First-principles data

According to PBEsol + Landauer transport, N solute at the (10-12)[1-210] STGB in hcp Ru (interstitial segregant, 5.84 atoms/nm² of boundary) (remark: the same calculation in r2SCAN missed its lab check on pure metals' clean boundaries; may not be converged) has a specific resistance added to the clean boundary's of 0.064 fΩ m², a specific resistance of 0.609 fΩ m², a mean electron reflection probability of 51.3 % and a Landauer conductance per area of 0.8434 ×10¹⁵ S/m².